First-principles data

PBEsol (on a learned potential's structures, which DFT didn't relax again where its forces were small, with any size correction from that potential's own relaxations) gives Ag2ZrCl6 (space group P-31m) (ion: Ag, by: vacancy, directions: 3) a 3D Ag vacancy migration barrier of 0.27 eV.